First-principles data

According to PBE+D3(BJ), ordered Mo$_{0.5}$W$_{0.5}$SSe [P3m1] (2/2 SL) has an enthalpy of formation of -0.8 eV/atom.

According to DFT (PBE), Hf$_{3}$Ta$_{3}$Ti$_{2}$ [Pmmm] (1/1 SL) has a mass density of 12.56 g/cm3, an average nearest-neighbor distance of 2.874 Å, an a of 3.461 Å, a lattice parameter b of 4.793 Å, a c-axis length of 9.357 Å and an average distance d$_{avg}$ from Ta to the 8 nearest atoms of 2.929 Å.

At the DFT (r2SCAN) level, HfTiMo$_{2}$CN$_{3}$ [P3m1] (2/2 SL) (remark: doubtful: it includes the strain energy of another functional's geometry) shows an enthalpy of formation of -0.8 eV/atom.

At the DFT (PBE) level, TiGaAl$_{2}$As$_{4}$ [P$\bar{4}$m2] shows a magnetic moment per atom of 0.1 μB per atom.

According to PBE+D3(BJ), a sheet of TiSe2 (two layers, parallel, Se over Ti) (remark: doubtful) has an E$_{vac}$ − E$_{CBM}$ of 5.8 eV.

At the DFT (PBE) level, CsTlCl$_{3}$ [Fm$\bar{3}$m] shows a direction-averaged hole mass m$_{h}$ (harmonic mean) of 0.650 m0.

According to MACE-MPA-0 (machine-learned potential), HfZrCN [P3m1] (3/3 SL) has a V/N of 12 Å³ per atom.

At the DFT (PBE) level, TiPd$_{2}$NiSi$_{4}$ [Pm] shows a mass density of 6.219 g/cm3, an average nearest-neighbor distance of 2.449 Å, an a of 5.808 Å, a lattice parameter b of 3.042 Å, a c-axis length of 6.526 Å and an interaxial angle β in the conventional cell of 91.04 deg.

At the RPBE level, NiV$_{2}$ [Fm$\bar{3}$m] shows a near-Fermi-level density of states (DOS, window half-width ≈ 0.4 eV) of 1.716 states/eV per atom.

According to DFT (r2SCAN), LiBiS$_{2}$ [P4/mmm] has an a of 3.982 Å, a c-axis length of 5.425 Å, a mass density of 5.405 g/cm3, an average nearest-neighbor distance of 2.712 Å and an average distance d$_{avg}$ from Bi to the 6 nearest atoms of 2.781 Å.

According to DFT (r2SCAN), WAlB [Cmcm] has a near-Fermi-level density of states (DOS, window half-width ≈ 0.4 eV) of 0.191 states/eV per atom.

At the PBE+D3(BJ) level, ordered HfSe$_{0.5}$Te$_{1.5}$ [P3m1] shows a V/N of 27 Å³ per atom.

At the EAM (force field) level, PdPtAu$_{2}$ [P$\bar{6}$m2] (1/1 SL) shows a V/N of 16 Å³ per atom.

At the DFT (PBE) level, CoNiSi$_{4}$ [P4/mmm] shows a near-Fermi-level density of states (DOS, window half-width ≈ 0.4 eV) of 0.189 states/eV per atom.

In experiments on ZnGeP2 (I-42d), the hole mass is 0.5 m_e (260 to 430 K, transport). At the DFT (r2SCAN) level, chalcopyrite ZnGeP$_{2}$ [I$\bar{4}$2d] shows a direction-averaged hole mass m$_{h}$ (harmonic mean) of 0.209 m0.

According to LAK, Cd4SSe2Te [Pmmm] has a near-Fermi-level density of states (DOS, window half-width ≈ 0.4 eV) of 0.115 states/eV per atom.